First-principles data

* magnesium vanadium selenide (MgV2Se4) in C2/c, monoclinic: HSE06+D3 calculated least direct gap 0.90 eV, density 5.28 g/cm³
* In2FeSiSe6 in P-1, triclinic: r²SCAN+rVV10 net magnetic moment 0.0 μB per atom
* nickel scandium aluminum sulfide (NiScAlS4) in P2/m, monoclinic: r²SCAN+rVV10 density 3.03 g/cm³, energy above competing phases 49 meV/atom, cohesive energy 4.93 eV/atom, states at Fermi level 0.26 per eV per atom
* Mn3Fe in R-3m, (10-11) surface: r²SCAN (remark: perhaps lowered by a distortion) surface energy 1.9 J/m²
* bismuth platinum oxide (BiPtO4) in C2/c, monoclinic: r²SCAN+rVV10 net magnetic moment 0.0 μB per atom
* Heusler GaVFe2(331) slab: r²SCAN surface energy 2.4 J/m²
* titanium iridium oxide (TiIrO4) in P2_1/c, monoclinic: r²SCAN formation energy -2.1 eV per atom
* Th4Pt3AuCdBi in Pm: HSE calculated band gap 0.0 eV